First-principles data

| Compound | Space group | Case | Functional | Result |
|---|---|---|---|---|
| NiSi3Sm | No. 65 | - | r2SCAN | V/N 16.7 A^3/atom |
| CdTi8Sn15O32 | Cm | - | r²SCANh | V/N 15.1 A^3/atom |
| Mo2NbTi2 | No. 166 | (11-20) face | the study of adsorption in HSE06+D4 (starting from r²SCAN's structures) | E_ads(H) from HSE06+D4 -1.23 eV; E_ads(N) from HSE06+D4 -3.04 eV; HSE06+D4 adsorption energy difference (H minus N) 1.81 eV |
| Ba5O14Sc6 | No. 36 | point defect Ca_{Sc} | r²SCAN, against HSE06's band edges | donor ionization energy ΔED from the conduction band edge 3.53 eV; acceptor transition level relative to the valence band maximum 1.53 eV; deepest defect level measured from the nearest band edge 1.53 eV |
| AcGaO3 | Pm-3m | (210) surface | r2SCAN | surface energy σ 1.37 J/m^2 |
| GdI6KNa2 | No. 5 | - | r²SCAN+rVV10 | modulus of rigidity (G) 6 GPa; Young's modulus of elasticity 14 GPa |
| Cu2S2Se2SiZn | No. 5 | - | HSE06 | computed minimum direct energy gap 2.11 eV; bandgap calculated with spin–orbit coupling (SOC) 2.08 eV |
| Ga3AlN4 | Pm | - | a fit to the RPA's screening (on r²SCAN's bands) | reciprocal screening length 1.42 Å⁻¹ |
| YGe5 | Cmcm | - | r2SCAN | net magnetization 0.00 Bohr magnetons per atom |
| Cu6S8Se4Sn3Zn3 | No. 8 | point defect Li_{i} | the study of a defect (r²SCAN, against HSE06's band edges) | ΔEf of the defect at midgap under optimal growth conditions for its formation 0.84 eV; interstitial formation energy at mid-gap (elemental reference) -1.04 eV |
| hafnium titanate | No. 18 | point defect Cl_{i} | the study of a defect (r²SCAN, against HSE06's band edges) | ΔEf of the defect at midgap under optimal growth conditions for its formation 5.47 eV; interstitial formation energy at mid-gap (elemental reference) 4.27 eV |
| silver molybdate | No. 2 | - | r2SCAN | clamped-ion permittivity ε∞ computed with the r2SCAN functional 5.69 |
| As2SeTe2 | No. 166 | point defect Zn_{As} | the study of a defect (r²SCAN+rVV10, against HSE06's band edges) | ΔEf of the defect at midgap under optimal growth conditions for its formation 0.63 eV |
| Sb2Se2S | R-3m | orbitals: S Sb Se | r²SCAN+D4 | computed smallest direct bandgap minus fundamental bandgap of an isolated layer 0.20 eV; IP of the freestanding monolayer 5.566 eV; ΔE_vac across an isolated layer 0.00 eV; computed ΔEg (free-standing 1L − bulk) 0.60 eV; net sheet magnetisation of a free-standing layer 0 μB per nm² |
| Mg2TiIr3 | P-3m1 | - | r2SCAN | computed band gap Eg 0.00 eV |
| Ge2KN3 | No. 36 | - | HSE06+D3 | net magnetization 0.00 Bohr magnetons per atom |